DFT results

Compound	Space group	Functional	Result
Ca$_{2}$Ir$_{3}$PdGe$_{4}$	P-4m2	r²SCAN	average partial charge on calcium by Bader partitioning 1.45 e; average partial charge on iridium by Bader partitioning -1.19 e; average partial charge on palladium by Bader partitioning -0.47 e; average partial charge on germanium by Bader partitioning 0.29 e
BiF3	Cmcm	r²SCAN	average partial charge on bismuth by Bader partitioning 2.30 e; average partial charge on fluorine by Bader partitioning -0.77 e
Ca$_{2}$MgPt$_{4}$Si$_{3}$	P-4m2	r²SCAN	average partial charge on calcium by Bader partitioning 1.44 e; average partial charge on magnesium by Bader partitioning 1.58 e; average partial charge on platinum by Bader partitioning -1.68 e; average partial charge on silicon by Bader partitioning 0.75 e
V$_{2}$Ga$_{3}$Al$_{4}$	C2/m	r²SCAN	average partial charge on vanadium by Bader partitioning 0.38 e; average partial charge on gallium by Bader partitioning -0.74 e; average partial charge on aluminum by Bader partitioning 0.36 e